compound & space group & functional & MLIP-relaxed volume (no DFT relaxation) [A^3/atom] & ΔE$_{f}$ with both energy and relaxation from an ML potential instead of DFT [eV per atom] & machine-learned force field energy above the hull of competing phases (MLFF-optimised geometry, not optimised by DFT) [meV per atom] \\
\hline
K$_{2}$Au & Fm$\bar{3}$m, No. 225 & a learned potential, on a structure that the potential relaxed and DFT didn't & 41.10 & -0.046 & 60 \\
Li2Pd5CuH7 & P4/mmm & a learned potential, on a structure that the potential relaxed and DFT didn't & 8.28 & -0.181 & 51 \\
ZnSn2Br6 & Cm & a learned potential, on a structure that the potential relaxed and DFT didn't & 33.21 & -0.871 & 60 \\
Li$_{2}$Ru$_{15}$Cu$_{3}$ & P$\bar{6}$m2, No. 187 & a learned potential, on a structure that the potential relaxed and DFT didn't & 13.33 & 0.049 & 51 \\
Na2Sr5LaPt2 & C2 & a learned potential, on a structure that the potential relaxed and DFT didn't & 41.24 & -0.264 & 149 \\
In2TiMoO8 & P2 & a learned potential, on a structure that the potential relaxed and DFT didn't & 11.45 & -2.275 & -6 \\
LaNiC & P4$_{2}$/mmc, No. 131 & a learned potential, on a structure that the potential relaxed and DFT didn't & 17.32 & -0.277 & 47 \\
Cs$_{2}$Rb$_{4}$O & I4/mmm, No. 139 & a learned potential, on a structure that the potential relaxed and DFT didn't & 66.86 & -0.447 & 49 \\
CrVBrClF$_{4}$ & P2/m, No. 10 & a learned potential, on a structure that the potential relaxed and DFT didn't & 17.22 & -2.403 & 70 \\
W$_{2}$IrC & R$\bar{3}$m, No. 166 & a learned potential, on a structure that the potential relaxed and DFT didn't & 12.93 & 0.067 & 319 \\
AuZn2 & P-62m & a learned potential, on a structure that the potential relaxed and DFT didn't & 15.42 & -0.203 & 31 \\
NiBeB & Cmcm, No. 63 & a learned potential, on a structure that the potential relaxed and DFT didn't & 8.04 & -0.145 & 172 \\
Sc$_{3}$ZrC & Pm$\bar{3}$m, No. 221 & a learned potential, on a structure that the potential relaxed and DFT didn't & 19.56 & -0.104 & 320 \\
Li$_{3}$Ag$_{2}$H$_{4}$ & P$\bar{3}$m1, No. 164 & a learned potential, on a structure that the potential relaxed and DFT didn't & 9.50 & -0.197 & 122 \\
Mg$_{2}$Cu$_{3}$Be & R$\bar{3}$m, No. 166 & a learned potential, on a structure that the potential relaxed and DFT didn't & 13.40 & -0.100 & 2 \\
SbTe$_{3}$ & Im$\bar{3}$m, No. 229 & a learned potential, on a structure that the potential relaxed and DFT didn't & 30.77 & 0.038 & 117 \\